Calculated properties

TaWSe$_{3}$Te [P3m1, trigonal], $\mathrm{Se_{Ta}}^{0}$ defect (next to 6 Se), 36-atom cell, chemical potentials of the pure elements by OFR2 (remark: doubtful: it includes the strain energy of another functional's geometry) => defect formation energy 3.37 eV
Ga8P5Sb3 [R3], neutral P vacancy (site 1 of 3), 32-atom cell, from the pure elements by TM (remark: doubtful: it includes the strain energy of another functional's geometry) => defect formation energy 1.50 eV
In$_{3}$PSb$_{2}$ [P$\bar{3}$m1, trigonal], $\mathrm{Sb_{P}}^{0}$ defect, 24-atom cell, chemical potentials of the pure elements by r²SCAN+SOC (remark: doubtful: it includes the strain energy of another functional's geometry) => defect formation energy 0.28 eV
Hg$_{7}$SeTe$_{6}$ [Cm, monoclinic], $\mathrm{V_{Te}}^{0}$ defect (site 1 of 6), 42-atom cell, chemical potentials of the pure elements by HSE06 hybrid DFT (remark: doubtful: it includes the strain energy of another functional's geometry) => defect formation energy 1.80 eV
In2Te [P-3m1], neutral In interstitial, 54-atom cell, In-rich by DFT (PBEsol) => defect formation energy 1.07 eV
Zr$_{3}$Ni$_{4}$Sb$_{2}$As$_{2}$ [Fmm2, orthorhombic], $\mathrm{As_{Sb}}^{0}$ defect, 33-atom cell, chemical potentials of the pure elements by r²SCAN+rVV10 => defect formation energy -0.31 eV
Sc$_{3}$RuAg$_{2}$ [P4/mmm, tetragonal], $\mathrm{V_{Sc}}^{0}$ defect (14-fold site), 24-atom cell, chemical potentials of the pure elements by WC (remark: doubtful: it includes the strain energy of another functional's geometry) => defect formation energy 2.21 eV
BaAuAgGe$_{2}$ [I$\bar{4}$m2, tetragonal], $\mathrm{V_{Ge}}^{0}$ defect, 25-atom cell, chemical potentials of the pure elements by HSE06 hybrid DFT (remark: doubtful: it includes the strain energy of another functional's geometry) => defect formation energy 1.00 eV